First-principles data

Ca2Au2Bi (space group No. 65) by r2SCAN+rVV10 -> magnitude of the Bi quadrupole coupling constant 605 MHz, max. NQR freq. (Bi) 99.7 MHz
TiNb2Sn (space group P42/mmc) by DFT-r2SCAN -> magnitude of the Nb quadrupole coupling constant 40.4 MHz, max. NQR freq. (Nb) 6.69 MHz, Vzz(Sn) -1.32 ×10²¹ V/m², η of the EFG at Sn 0.65
BaCuH3 (space group No. 36) by DFT-r2SCAN -> magnitude of the Cu quadrupole coupling constant 11.2 MHz, max. NQR freq. (Cu) 6.36 MHz
CsMoO2F3 (space group No. 74) by DFT-r2SCAN -> magnitude of the Mo quadrupole coupling constant 3.44 MHz, max. NQR freq. (Mo) 1.03 MHz, Vzz(O) 5.86 ×10²¹ V/m², η of the EFG at O 0.08, magnitude of the O quadrupole coupling constant 3.63 MHz, max. NQR freq. (O) 1.09 MHz